First-principles data

Crystal	Space group	System	Method	Cell volume per atom [Å3/atom]
Pt10AuAlP2	Pmmm	(001)-plane biaxial strain: +2.25%	DFT (PBE)	15.8